compound	symmetry	case	functional	remark	result
cubic CoRh2Zn	Fm-3m	-	r2SCAN	-	shear modulus μ 80 GPa; Young's modulus 213 GPa
(10-1)-oriented monoclinic Pb15ZnS32 surface	C2	-	r2SCAN	-	surface formation energy 0.4 J/m²
monoclinic ZrTi5N5	Cm	-	r2SCAN	-	formation energy -1.8 eV per atom
monoclinic Ag3InF6	P21/c	-	HSE06	-	calculated minimum direct band gap 2.74 eV
orthorhombic Ti3Rh2AgAu	Cmmm	-	r2SCAN	-	ρ 9.80 g/cc; E_compound − E_competing phases 56 meV per atom; cohesive energy E_c 5.01 eV per atom; total density of states (TDOS) at E_F 0.66 per eV per atom
monoclinic Na4Nb2SbAsO12	C2	-	r2SCAN	-	cell volume per atom 13 Å³/atom
(110)-oriented tetragonal Ba2InAs2F surface	I-42d	-	r2SCAN+rVV10	-	surface formation energy 0.7 J/m²
La2Pt2O5	P42/m	N on O's site	the study of a defect (r2SCAN, against HSE06's band edges)	-	defect formation energy at mid-gap under the most favorable growth conditions 2.58 eV
triclinic EuCuSnGe24Si32P5	P1	-	r2SCAN	the magnetic order is undecided	magnetic moment 0.1 Bohr magnetons per atom
monoclinic Ca3Al2P4	C2/c	Ga(i) center	r2SCAN, against HSE06's band edges	-	donor CTL below the CB minimum 0.40 eV; acceptor level above the VBM 1.53 eV; deepest defect level measured from the nearest band edge 0.68 eV
orthorhombic Ba2CdHfO5	Pnma	-	r2SCAN	-	cell volume per atom 17 Å³/atom
(001)-oriented orthorhombic HfNiCu2 surface	Pmmn	NSP calculation	r2SCAN	-	surface formation energy 1.9 J/m²